Computed values

Formula; Space group; Case; Functional; Remark; Result; experimental value
ordered In0.5Ga0.5P; P-4m2, tetragonal; -; LDA; -; mean atomic volume 22.2 A^3/atom; -
dhcp Al; P63/mmc; at 6 GPa; PBEsol; -; "electronic DOS in a window of about ±0.2 eV centered on the Fermi energy 0.384 states/eV per atom; avg. Fermi velocity vF 12.94 10⁵ m/s"; -
ordered AlP0.375As0.625; Amm2, orthorhombic; in the Ga8P3As5 lattice; r²SCAN; -; directionally averaged hole effective mass (harmonic mean) 0.332 m_e; -
C15 ZrZn2; Fd-3m; -2% uniaxial strain along [001]; PBEsol; doubtful; uniaxial stress (tension positive) -3.347 GPa; -
TiMo; C2/m, monoclinic; +0.75% strain applied along the [001] axis; BLYP; -; calculated bandgap energy 0.00 eV; -
ScNiSi; Pnma, orthorhombic; -; PBE; -; ΔEf -0.89 eV/atom; -
3R-MoS2; R3m, rhombohedral; +1.5% equibiaxial strain in (0001); LDA; -; minimum optical phonon frequency ω_min at the Γ point (imaginary modes negative) 288.5 cm⁻¹; -
WMo2ReS8; Cm; -3% uniaxial strain along [010]; optB88-vdW; -; electronic DOS in a window of about ±0.4 eV centered on the Fermi energy 0.215 states/eV per atom; -
CaCu5-type LaCo5; -; -; PBEsol; -; net magnetic moment μ 1.13 μB per atom; saturation moment per atom = 1.18 μB (CaCu5 type)
TiO2; Pnma; -4.5% biaxial strain in the (001) plane; Buckingham (force field); doubtful: it relaxed to a cell whose proportions differ from the given one's by over 8%; "strain energy per atom 10.08 meV atom⁻¹; mean in-plane stress (negative in compression) -2.137 GPa"; -
MnFePdNi5; P4/mmm, tetragonal; -; PET-OMat-S (machine-learned potential); -; compression modulus 134 GPa; -
Ga2AlN3; Cm, monoclinic; -1.5% equibiaxial strain in (100); PBE; -; "longest N–X distance (X = first-shell neighbor) 1.978 Å; (100) out-of-plane strain 1.095 %"; -